First-principles data

LiBSe2 in P3m1, on the lattice of LiBS2
functional: PBE+D3(BJ)
density of states N(E) averaged over approximately E$_{F}$ ± 0.2 eV: 0.154 states/eV per atom
average v$_{F}$: 2.952 10⁵ m/s

WVCN in Pmm2, 4 GPa
functional: GGA-PBEsol
density of states N(E) averaged over approximately E$_{F}$ ± 0.2 eV: 0.134 states/eV per atom